DFT-HSE06 run on YSc2Pt9 in P4/mmm, neutral Pt vacancy (site 3 of 4), 24-atom cell finished: density of states within about 0.4 eV of the Fermi level = 0.532 states/eV per atom
DFT-r2SCAN run on W in Pm-3n, Pt substituting for W (12-fold site), 1 in 32 finished: density of states within about 0.4 eV of the Fermi level = 0.456 states/eV per atom
DFT-r2SCAN run on Sr4Zn in Pm-3m, neutral missing zinc atom, supercell of 35 atoms finished: density of states within about 0.4 eV of the Fermi level = 1.251 states/eV per atom
DFT-r2SCAN run on Co4Mg3Si4 in I-43m, cadmium incorporated on the magnesium sublattice, substitution level 1/12 finished: density of states within about 0.4 eV of the Fermi level = 0.402 states/eV per atom
DFT (LDA) run on zirconium tritelluride in P21/m finished: density of states within about 0.4 eV of the Fermi level = 0.329 states/eV per atom
DFT-HSE06 run on C6Nb2Ta3V in C2/m finished: density of states within about 0.4 eV of the Fermi level = 0.316 states/eV per atom
SOGGA run on CaCo4P2 in P42/mnm finished: density of states within about 0.4 eV of the Fermi level = 0.986 states/eV per atom
DFT (LDA) run on Bi2Ni in Pa-3, lead incorporated on the bismuth sublattice, substitution level 1/16 finished: density of states within about 0.4 eV of the Fermi level = 0.576 states/eV per atom